Simulation summary

SCAN run on rhombohedral Rh4P4Se3S (space group R3, #146) finished: formation energy = -0.8 eV atom⁻¹
BEEF-vdW run on rhombohedral OsLiF6 (space group R-3, #148) finished: volume = 14 Å3/atom